formula & case & functional & remark & removal energy (at the easiest site found, with any ligands taken from the surface) [eV] \\
\hline
silicon (110), monolayer hydrogen-terminated (one H per top Si atom), after 9.6 H per nm² are replaced by chlorine & removal of one surface atom as SiCl(g), 1.25 nm^2 surface supercell & rev-vdW-DF2//r2SCAN+rVV10 & not checked against measurements; an upper bound & 4.28 \\